Computed values

compound	space group	system	method	remark	result
tetragonal IrMo4Al5	P4/mmm	-	DFT-HSE06	-	DOS near EF (about ±0.2 eV) 0.467 states/eV per atom
orthorhombic Ta5VPtSb	Pmm2	-	rev-vdW-DF2	-	DOS near EF (about ±0.2 eV) 1.284 states/eV per atom; spin polarization P close to the Fermi level 1.93 %; largest local spin magnetic moment μ_spin 0.675 μ_B
Ti4AlSnC2	P-6m2	-	DFT-PBEsol	-	DOS near EF (about ±0.2 eV) 0.352 states/eV per atom
monoclinic Ba3Zn2Sn4	C2/m	(001) in-plane biaxial strain of -1%	DFT-r2SCAN	-	DOS near EF (about ±0.2 eV) 0.262 states/eV per atom; ΔE vs. the undeformed cell 1.959 meV/atom; mean in-plane normal stress in the tension-positive convention -0.950 GPa
WIrNi4	F-43m	-1.5% biaxial strain in the (001) plane	DFT-HSE06	-	DOS near EF (about ±0.2 eV) 0.375 states/eV per atom
cubic Ti6NiAl	Pm-3	+1% (001) biaxial strain, out-of-plane dimension fixed	DFT-r2SCAN	-	DOS near EF (about ±0.2 eV) 1.266 states/eV per atom; ΔE vs. the undeformed cell 2.689 meV/atom; mean in-plane normal stress in the tension-positive convention 2.762 GPa
orthorhombic TaRh5	Cmmm	(010) in-plane biaxial strain of +1%	DFT-r2SCAN	-	DOS near EF (about ±0.2 eV) 0.746 states/eV per atom; ΔE vs. the undeformed cell 3.759 meV/atom; mean in-plane normal stress in the tension-positive convention 4.127 GPa
rhombohedral CaMoF6	R-3m	at the lattice parameters of SrMoF6	DFT-r2SCAN	-	DOS near EF (about ±0.2 eV) 0.711 states/eV per atom; spin polarization P close to the Fermi level 100 %; largest local spin magnetic moment μ_spin 1.742 μ_B
Ir3Al3Si	R-3m	-	DFT-PBEsol	-	DOS near EF (about ±0.2 eV) 0.444 states/eV per atom; isotropic shear modulus μ (Hill approximation) 81.26 GPa; isotropic Young's modulus in the Voigt–Reuss–Hill (VRH) scheme 215.9 GPa; elastic tensor component C11 345.0 GPa; elastic tensor component C12 167.2 GPa; elastic tensor component C13 129.2 GPa
LaZnAl2Ga	I4mm	on the lattice of LaZnAl2Si	vdW-DF-C09	doubtful	DOS near EF (about ±0.2 eV) 0.336 states/eV per atom
tetragonal Ca2TaO4	I4/mmm	-	TM	-	DOS near EF (about ±0.2 eV) 0.372 states/eV per atom
tetragonal Sc4ZnCdGa2	P4/mmm	-	DFT (LDA)	-	DOS near EF (about ±0.2 eV) 0.737 states/eV per atom